DFT results

## amorphous In2O3 network, reaction In-O + H2 → In-H + H-O of one molecule with one In-O bond, transition state, at a typical 2.24 Å In–O bond, attacked In bonded to 6 O, leaving O to 4 In at 97°, 99° and 111° to the bond
r2SCAN+rVV10 results
remark: a learned potential made the glass; reducing the cations instead may be far more favourable
net atomic charge on the attacked In (Bader): 1.89 e
net Bader charge on the departing O: -1.26 e
Bader charge of the molecule-derived attacking H: -0.18 e
Bader charge on the transferred H atom: 0.17 e